* BaNi2(AsO4)2 (R-3): r2SCAN+U band gap pressure coefficient 20.0 meV/GPa, computed dE_g/d ln V -1.13 eV, computed aV (lowest direct gap) -1.13 eV, logarithmic volume derivative of the magnetic moment 0.00, bulk modulus under hydrostatic loading 56.6 GPa
* La2WTe6O18 (P3c1): r2SCAN+rVV10 band gap pressure coefficient -17.5 meV/GPa, computed dE_g/d ln V 1.00 eV, computed aV (lowest direct gap) 0.93 eV, bulk modulus under hydrostatic loading 57.4 GPa